Task: estimate the DFT-PBEsol result for a 2D form of Cr4O4BrCl3.
Answer: total magnetic moment per atom 1.00 Bohr magnetons per atom

Q: What does DFT-PBEsol give for the (010) surface of VW [Cmmm] (4.4 Å film)?
A: The surface energy is 3.24 J m-2.

Task: estimate the DFT (LDA) result for a film with its surfaces parallel to the (100) planes of Au3K2 (with a thickness of about 7 Å).
Answer: work function Φ 3.36 eV

Q: What does DFT-r2SCAN give for ZrSe2 [P2_1/c, No. 14]?
A: The unit cell dimension a is 6.454 angstrom, the b is 6.720 angstrom and the cell parameter along the c axis is 6.682 angstrom.

Task: estimate the DFT (LDA) result for a 2D form of 4H-SnS2 [P6_3mc, No. 186] (1L).
Answer: E_vac − E_VBM 6.92 eV
As measured, SnS2 (P-3m1) has an ionisation energy of 6.44 eV (single crystal, 300 K, slight surface contamination, possible band bending, XPS).

Q: What does DFT (LDA) give for Zn2SSe [R3m, No. 160]?
A: The average volume per atom is 20.2 Å³ per atom.

Q: What does DFT-PBE give for the (100) surface of SrCu2Sb2 [P4/nmm] (6.9 Å film)?
A: The work function Φ is 4.08 eV.

Task: estimate the DFT-r2SCAN result for the (010) surface of HfTiSi2 [P21/m] (7.4 Å film).
Answer: work function Φ 3.77 eV